DFT results

vdW-DF predicts that Lu on the Bi site (Lu_Bi) in anti-ThCr2Si2-type BiLa2O2 (1 out of 5) (remark: doubtful: a missing or small moment may come from starting with too little spin, or none) has an electronic DOS in a window of about ±0.4 eV centered on the Fermi energy of 0.217 states/eV per atom.